According to RPBE//rev-vdW-DF2, the reaction SiH3CH3* → CH3* + SiH3* on Si-terminated MnP-type RhSi(011) (axes b < a < c) precovered with 8.8 Cl per nm² (supercell area of 1.58 nm²) (remark: not checked against measurements; a pose with a barely broken bond is lower; an adsorbed state may be short-lived) has a reaction energy at infinite separation of the adsorbed species of 0.95 eV. At the optB88-vdW//rev-vdW-DF2 level, the dissociation of adsorbed HCOOH into COOH* and H* on Ru(0001) bearing 2.9 trimethylenemethane per nm² (1.02 nm² cell, tmm: trimethylenemethane) (remark: not checked against measurements) shows a reaction energy at infinite separation of the adsorbed species of -0.41 eV. At the r2SCAN on r2SCAN+rVV10 geometries level, the reaction Ti-O + HBr → Ti-Br + H-O of one molecule with one Ti-O bond in amorphous TiO2 (mean over 2 typical bonds) (remark: the same calculation in r2SCAN+rVV10 missed its lab check on reaction energies; a learned potential made the glass; the search is unsure in glasses with a metal; many such bonds gave no path; at some sites the attacked bond doesn't fully break) shows a ΔEr with respect to the isolated gas molecule and the empty glass host (exothermic if < 0) of 2.15 eV. At the ωB97M-V//r2SCAN+rVV10 level, the etch step *InF + F2(g) → *InF-F + F (on 1 As), where F is shared with In (F2 splitting its F-F bond; once the site has reacted with 1 F2) on InAs (110) surface, no adsorbates (1.57 nm² supercell) (remark: not checked against measurements) shows a ΔE from the separated reactants to the product of -5.60 eV. At the r2SCAN+rVV10//rev-vdW-DF2 level, the SiHCl3* → SiHCl2* + Cl* elementary reaction on Si-terminated PtSi ((011) facet, axes b < a < c) with an F precoverage of 5.1 per nm² (supercell area of 1.58 nm²) (remark: not checked against measurements; the surface itself rearranges; the layer rearranges into a higher form than its reference, and a lower one may exist) shows a reaction energy at infinite separation of the adsorbed species of 0.08 eV. At the HSE06-D3(BJ)//r2SCAN+rVV10 with a CCSD(T) cluster correction level, the etch step (*O)Si(OH)3 + H2O(g) + H2O(g) → *OH + H2O(g) + Si(OH)4(g) (H2O breaking the last Si-O back bond, with a second H2O as the proton's relay; once the site has reacted with 2 H2O) on α-quartz SiO2(10-10) with 7.6 × 10¹⁴ vicinal silanols cm⁻² (cell area 1.31 nm²) (remark: not checked against measurements; other bonds change too) shows a relative energy of the separated products (separated reactants = 0) of 1.00 eV and an adsorbed product complex energy with respect to the isolated reactants of -0.69 eV. At the optB88-vdW//rev-vdW-DF2 level, the elementary step CH3OH* → CH3* + OH* over Ir(111) at a (Cp) precoverage of 1.9 per nm² (supercell area of 1.61 nm²) (remark: not checked against measurements; the layer has a lower arrangement that the search missed) shows a reaction energy at infinite separation of the adsorbed species of -0.19 eV. At the rev-vdW-DF2//r2SCAN+rVV10 level, the etch step H(g) → H (on the site's neighbour Si), with the surface's Ge-Si parted (the first reaction of H• near the Si-Si back bond of (*GeF)(*Si)2SiF) on F-covered Si0.5Ge0.5(100) surface (2×1, 1 F on each dimer atom) (near the site: one Si that starts bonded to Si at 2.35, Ge at 2.40, Ge at 2.40 and Ge at 2.40 Å, 1.22 nm² cell) (remark: not checked against measurements; one random arrangement of the alloy) shows a reaction energy ΔEr (product relative to isolated reactants) of -1.40 eV. At the rev-vdW-DF2 level, the reaction Ni(EtCp)* → Ni(cyclo[C(CHCH3)CHCHCHCH])* + H* on Al-terminated Ni2Al3(10-11) (remark: this method puts whole depositions too far uphill) shows a reaction energy at infinite separation of the adsorbed species of -0.17 eV. At the r2SCAN+rVV10//rev-vdW-DF2 level, the elementary step SiH4* → SiH3* + H* on RuSi(110) (CsCl structure, Ru/Si termination) precovered with 8.2 Cl nm⁻² (supercell area of 0.97 nm²) (remark: not checked against measurements; the surface itself rearranges; the layer rearranges into a lower form than its reference; the layer has a lower arrangement that the search missed; the search may have missed a lower arrangement of the layer) shows a reaction energy at infinite separation of the adsorbed species of -0.12 eV. At the rev-vdW-DF2 on r2SCAN+rVV10 geometries level, the reaction Si-Si + H2 → Si-H + H-Si of one molecule with one Si-Si bond in SiOₓ glass (x = 1.5, simulated as Si44O66) (one 2.36 Å Si–Si bond selected for low transition-state and low product energies, attacked Si with 2 O and 2 Si neighbours, leaving Si with 2 O and 2 Si neighbours at 100°, 101° and 108° to the bond) (remark: the same calculation in r2SCAN+rVV10 missed its lab check on reaction energies; the glass is a bond-switching model) shows a ΔEr with respect to the isolated gas molecule and the empty glass host (exothermic if < 0) of -0.68 eV. At the RPBE//rev-vdW-DF2 level, the reaction Al(N(CH3)2)2(CH3O)* → Al(N(CH3)2)(CH3O)* + N(CH3)2* on Al-terminated D023-ZrAl3(110) (remark: this method puts whole depositions too far uphill) shows a reaction energy at infinite separation of the adsorbed species of -0.22 eV. At the optB88-vdW//rev-vdW-DF2 level, SiH2I2* → SiH2I* + I* on Co/Si-terminated CoSi(100) with 3.4 preadsorbed CH2CHCH2 per nm² (supercell area of 1.17 nm²) (remark: not checked against measurements; the layer rearranges into a higher form than its reference, and a lower one may exist; it may split as it lands) shows a reaction energy at infinite separation of the adsorbed species of -0.86 eV. According to RPBE//r2SCAN+rVV10, the reaction Cl* + H* → HCl(g) (recombinative desorption) at neighbouring atoms of two dimers in one row (Si-Cl and Ge-H) on otherwise H-covered Si0.75Ge0.25(001)-2×1, strained to the lattice of Si (−1.0%) (2.36 nm² cell) (remark: not checked against measurements; one random arrangement of the alloy) has an overall reaction energy, products separated of 2.43 eV, a reaction energy, final state = products on the surface before desorption of 2.54 eV and an energy cost of desorbing the gaseous product from the surface of -0.11 eV. At the RPBE//rev-vdW-DF2 level, the reaction NH* → H* + N* on Al/Co-terminated CoAl(110) precovered with 6.6 Al(CH3) per nm² (supercell area of 0.91 nm²) (remark: not checked against measurements; an adsorbed state may be short-lived) shows a reaction energy at infinite separation of the adsorbed species of 0.46 eV. According to r2SCAN+rVV10, the reaction Ge-Ge + HF → Ge-F + H-Ge of one molecule with one Ge-Ge bond in amorphous phase of GeSe (scission of a representative 2.5 Å Ge–Ge bond, attacked end attached to 2 Se and 2 Ge, leaving end to 2 Se and 2 Ge at 92°, 99° and 144° relative to the scissile bond) (remark: this method missed its lab check on reaction energies; a learned potential made the glass) has a ΔEr with respect to the isolated gas molecule and the empty glass host (exothermic if < 0) of 0.39 eV. According to HSE06-D3(BJ)//r2SCAN+rVV10, the etch step (*Ge)(*Si)(*SiCl)SiCl + Cl(g) → (*Si)(*SiCl)SiCl2 + *Ge• (Cl• breaking the Si-Ge back bond, from the Si side; Ge in place of one of the site's Si neighbours) on dimer-reconstructed Si(100)-(2×1) surface with each dimer atom capped by one Cl (1.18 nm² supercell) (remark: not checked against measurements; other bonds change too; without the halogen atom's spin-orbit coupling) has a ΔE from the separated reactants to the product of -1.46 eV. At the RPBE//rev-vdW-DF2 level, the reaction HfCp2Cl* → HfCpCl* + (Cp)* on Si-terminated HfSi(210) (axes b < c < a) (remark: this method puts whole depositions too far uphill) shows a reaction energy at infinite separation of the adsorbed species of -0.75 eV. At the rev-vdW-DF2 level, the dissociation step *CH2C(CH2)NC → *CH2CCH2 + *CN on the (111) facet of NiSi terminated by both Ni and Si (remark: not checked against measurements) shows a reaction energy at infinite separation of the adsorbed species of -0.40 eV. According to HSE06-D3(BJ)//r2SCAN+rVV10, the reaction ZrCl4 → ZrCl3* + Cl* (dissociative adsorption) on bare β-Si3N4(0001) (1.50 nm² cell) (remark: not checked against measurements; other bonds change too) has a ΔE_rxn (separated reactants → product) of -6.39 eV. At the r2SCAN on r2SCAN+rVV10 geometries level, the reaction Si-C + CH3OH → Si-OCH3 + H-C of one molecule with one Si-C bond in organosilicate glass (SiCOH) with 25% of the bridging O atoms replaced by CH2 (Si32C16O48H32 supercell) (for one representative 1.86 Å Si–C bond, attacked Si coordinated by 2 O and 2 C, leaving C by 2 H and 2 Si, at 108°, 110° and 118° to the breaking bond) (remark: the same calculation in r2SCAN+rVV10 missed its lab check on reaction energies; the glass is a bond-switching model) shows a ΔEr with respect to the isolated gas molecule and the empty glass host (exothermic if < 0) of -0.09 eV. At the optB88-vdW//rev-vdW-DF2 level, the reaction Sc(Me-amd)Cp2* → Sc(Me-amd)(Cp)* + (Cp)* on Sc/Si-terminated ScSi(010) (axes c < a < b) (Me-amd: N,N'-dimethylacetamidinate) (remark: this method puts whole depositions too far uphill; an adsorbate's ring lies on the surface, and has nearly left its metal) shows a reaction energy at infinite separation of the adsorbed species of -0.67 eV. According to optB88-vdW//rev-vdW-DF2, the reaction cyclo[CCHCHCHCHCH]* → cyclo[CCCHCHCHCH]* + H* on Si-terminated Mo5Si3(110) (remark: not checked against measurements) has a reaction energy at infinite separation of the adsorbed species of -0.50 eV. At the rev-vdW-DF2 on r2SCAN+rVV10 geometries level, the reaction Al-O + H2 → Al-H + H-O of one molecule with one Al-O bond in amorphous phase of Al3O3N (3-bond average, typical sites) (remark: the same calculation in r2SCAN+rVV10 missed its lab check on reaction energies; a learned potential made the glass; the search is unsure in glasses with a metal; at some sites the attacked bond doesn't fully break) shows a ΔEr with respect to the isolated gas molecule and the empty glass host (exothermic if < 0) of 2.08 eV.